DFT results

| compound | space group | theory | result |
|---|---|---|---|
| MnSiO₃ | No. 88 | r2SCAN+U | average atomic basin volume of manganese from Bader analysis 9.7 Å^3; average atomic basin volume of silicon from Bader analysis 2.8 Å^3; average atomic basin volume of oxygen from Bader analysis 12.7 Å^3 |
| Fe4(C2O4)(PO4)2·2H2O | P21/c | r2SCAN+U+rVV10 | average atomic basin volume of iron from Bader analysis 10.1 Å^3; average atomic basin volume of hydrogen from Bader analysis 1.7 Å^3; average atomic basin volume of carbon from Bader analysis 4.2 Å^3; average atomic basin volume of phosphorus from Bader analysis 2.8 Å^3; average atomic basin volume of oxygen from Bader analysis 14.7 Å^3 |
| TaNb₂ | No. 65 | r2SCAN | average atomic basin volume of tantalum from Bader analysis 19.0 Å^3; average atomic basin volume of niobium from Bader analysis 17.5 Å^3 |
| Mg₃Ni₂Ga₉ | No. 71 | r2SCAN | average atomic basin volume of magnesium from Bader analysis 6.5 Å^3; average atomic basin volume of nickel from Bader analysis 15.3 Å^3; average atomic basin volume of gallium from Bader analysis 19.5 Å^3 |
| Hg₂WBr₈ | No. 2 | r2SCAN+rVV10 | average atomic basin volume of mercury from Bader analysis 25.9 Å^3; average atomic basin volume of tungsten from Bader analysis 13.8 Å^3; average atomic basin volume of bromine from Bader analysis 33.0 Å^3 |
| weberite-type Y₃TaO₇ | No. 20 | r2SCAN | average atomic basin volume of yttrium from Bader analysis 12.5 Å^3; average atomic basin volume of tantalum from Bader analysis 8.9 Å^3; average atomic basin volume of oxygen from Bader analysis 14.3 Å^3 |
| AcTc₂O₈Br | No. 12 | r2SCAN | average atomic basin volume of actinium from Bader analysis 22.7 Å^3; average atomic basin volume of technetium from Bader analysis 11.6 Å^3; average atomic basin volume of oxygen from Bader analysis 19.2 Å^3; average atomic basin volume of bromine from Bader analysis 41.4 Å^3 |
| CaZn₂Ge₂ | No. 12 | r2SCAN | average atomic basin volume of calcium from Bader analysis 14.5 Å^3; average atomic basin volume of zinc from Bader analysis 16.2 Å^3; average atomic basin volume of germanium from Bader analysis 24.4 Å^3 |